{"formula": "La3Zn2Ge4", "sg": "C2/m", "xc": "DFT-r2SCAN", "L* value": 74, "CIELAB red-green coordinate a*": 2, "b*": 6, "CIELAB chroma C*": 6}
{"formula": "Cu4MnCl6F", "sg": "F-43m", "xc": "r2SCAN+U", "bulk modulus B0 [GPa]": 45}
{"formula": "Mn6Ni16P7", "sg": "Fm-3m", "xc": "DFT-r2SCAN", "optical absorption per unit volume of a small spherical particle in water between 400 and 700 nm [μm²/μm³]": 15, "optical absorption per unit volume of a small spherical particle in water between 700 and 1350 nm [μm²/μm³]": 4.5}
{"formula": "V5Fe2", "sg": "C2/m", "xc": "DFT-r2SCAN", "formation enthalpy [eV atom⁻¹]": -0.07}
{"formula": "AgGa9Al2", "sg": "C2/m", "xc": "DFT-r2SCAN", "average Bader volume of Ag [Å^3]": 21.0, "average Bader volume of Ga [Å^3]": 18.5, "average Bader volume of Al [Å^3]": 14.1}
{"formula": "HfMnAl5", "sg": "P4/mmm", "xc": "DFT-r2SCAN", "D(EF) [per eV per atom]": 0.27}
{"formula": "HfPdIn", "sg": "P-62m", "xc": "DFT-r2SCAN", "remark": "metallic, and in good metals electrons carry most of the heat", "Pugh's ductility index (B/G)": 2.43, "vl [km s⁻¹]": 4.34, "S-wave velocity VS [km s⁻¹]": 2.24, "average sound speed v_avg [km s⁻¹]": 2.50, "θ_Debye [K]": 279, "lower limit of lattice thermal conductivity [W/(m·K)]": 0.69}
{"formula": "RbCo2Cl6", "sg": "C2/c", "xc": "r2SCAN+U+rVV10", "formation enthalpy [eV atom⁻¹]": -1.10}
{"formula": "CaGa2(SeO3)4", "sg": "P-1", "xc": "DFT-r2SCAN", "formation enthalpy [eV atom⁻¹]": -1.47}
{"formula": "ZrZnGa6", "sg": "Cmmm", "xc": "DFT-r2SCAN", "mass per unit volume [g/cm^3]": 6.88}
{"formula": "Ni2GeF8", "sg": "C2/m", "xc": "r2SCAN+U", "me* [m_e]": 5.80}
{"formula": "Mn4Pt15Al", "sg": "P4/mmm", "xc": "DFT-r2SCAN", "Mn 3d electron count per atom (filled states)": 5.5, "occupied Mn 3d band centre relative to EF [eV]": -2.85, "Pt 5d electron count per atom (filled states)": 9.0, "occupied Pt 5d band centre relative to EF [eV]": -3.51, "Al 3p electron count per atom (filled states)": 2.1, "occupied Al 3p band centre relative to EF [eV]": -5.06}